With PBEsol on HSE06 geometries, we obtain for C on O's site next to Sr on Hf's site in HfZrO4 in Pc (polar orthorhombic phase, Hf and Zr in alternate (001) planes, charge -1, spin 1/2, on the O site with 2 Hf and 1 Zr at a mean 2.11 Å, about C1 symmetry, nucleus: O with 2 Hf at 2.13 to 2.28 Å and 2 Zr at 2.18 to 2.20 Å, 2.62 Å from the atom with the most spin) an isotropic ¹⁷O hyperfine coupling a of -13.2 MHz, an axial ¹⁷O hyperfine coupling b (A∥ = a + 2b) of -4.84 MHz, a quadrupole coupling eQVzz/h of ¹⁷O of -1.28 MHz and a net spin on the atom (in its Voronoi cell) of 0.033 electrons.
Calculations on a Nb–vacancy defect pair (Nb_Hf–V_O) in monoclinic HfO2 in P2_1/c (charge -2, spin 1/2, on the O site with 4 Hf at a mean 2.20 Å, about C1 symmetry, nucleus: O with 3 Hf at 2.12 to 2.15 Å and 1 Nb at 2.26 Å, 2.26 Å from the atom with the most spin) with DFT-HSE06 yield an isotropic ¹⁷O hyperfine coupling a of -1.88 MHz, an axial ¹⁷O hyperfine coupling b (A∥ = a + 2b) of -3.82 MHz, a quadrupole coupling eQVzz/h of ¹⁷O of -0.76 MHz, a field-gradient asymmetry η of 0.59, a net spin on the atom (in its Voronoi cell) of 0.044 electrons and a net p spin on the atom (in its PAW sphere) of 0.009 electrons.